Ta2RuNi (space group P4/mmm) by DFT-PBEsol → Debye temperature from elastic constants 296.7 K
Ti2AlAg (space group P4/mmm) by DFT-PBEsol → Debye temperature from elastic constants 306.2 K
V₂GaC (space group #166) by DFT-PBEsol → Debye temperature from elastic constants 565.2 K
Zr₂TiNi (space group #123) by DFT-PBEsol → Debye temperature from elastic constants 324.0 K
BaAgBr₃ (space group #12) by PET-OMat-S (machine-learned potential) → Debye temperature from elastic constants 131.6 K
RuAl₇ (space group #10) by DFT-PBEsol → Debye temperature from elastic constants 459.8 K
Ge₂Pb₅C (space group #25) by hybrid DFT (HSE06) (remark: doubtful: it relaxed to a cell whose proportions differ from the given one's by over 8%) → Debye temperature from elastic constants 131.4 K
Mg₂SnSiP₄ (space group #82) by DFT-PBEsol → Debye temperature from elastic constants 371.0 K
InGa₃Sb₄ (space group #6) by MACE-MPA-0+D3(BJ) (machine-learned potential) → Debye temperature from elastic constants 222.2 K
Na2CdGeSe4 (space group I-42m) by DFT-PBEsol → Debye temperature from elastic constants 182.8 K
Ra2LaBiO6 (space group C2/m) by DFT-PBEsol → Debye temperature from elastic constants 285.5 K
B₃AlP₃As (space group #25) by PET-OMat-S (machine-learned potential) → Debye temperature from elastic constants 689.3 K
Ru₂AlGa (space group #123) by HSE12 → Debye temperature from elastic constants 498.2 K
TaRhIr₂ (space group #123) by DFT (r2SCAN) → Debye temperature from elastic constants 442.1 K
Li₃AgGe₂O₆ (space group #4) by SevenNet-0 (machine-learned potential) → Debye temperature from elastic constants 354.8 K
BeZn₃S₄ (space group #115) by DFT-PBEsol → Debye temperature from elastic constants 407.4 K
MoRh (space group #187) by DFT (r2SCAN) → Debye temperature from elastic constants 427.7 K
Sn3Si2 (space group Imm2) by PET-OMAD-S (machine-learned potential) → Debye temperature from elastic constants 234.7 K
CsK₂InCl₆ (space group #148) by PET-OMAD-S (machine-learned potential) → Debye temperature from elastic constants 148.8 K
W₃Mo₅ (space group #5) by DFT-PBEsol → Debye temperature from elastic constants 426.4 K
GaAlNAs (space group #115) by hybrid DFT (HSE06) → Debye temperature from elastic constants 475.2 K
Na₂Mg₂AsSb (space group #99) by DFT-PBEsol → Debye temperature from elastic constants 269.7 K
Ta₂NbWRu₂ (space group #65) by DFT-PBEsol → Debye temperature from elastic constants 355.3 K
CdB₂O₄ (space group #66) by DFT-PBEsol → Debye temperature from elastic constants 529.9 K
Sr₂CaSe₃ (space group #164) by DFT-PBEsol → Debye temperature from elastic constants 284.8 K
InGaSe₃ (space group #9) by DFT-PBEsol → Debye temperature from elastic constants 195.2 K
Hf₂TaNb₅S₁₂ (space group #1) by PET-MAD-S 1.6 (machine-learned potential) → Debye temperature from elastic constants 339.7 K
BeZnB (space group F-43m) by DFT-PBEsol → Debye temperature from elastic constants 677.7 K
Sr₂CuZn (space group #160) by r²SCAN+D3(BJ) → Debye temperature from elastic constants 162.3 K
Ta₂O₃ (space group #15) by DFT-PBEsol → Debye temperature from elastic constants 454.4 K
Nb₃WSn₂ (space group #38) by hybrid DFT (HSE06) → Debye temperature from elastic constants 373.9 K
K₃MgCdBiO₆ (space group #5) by DFT-PBEsol → Debye temperature from elastic constants 394.2 K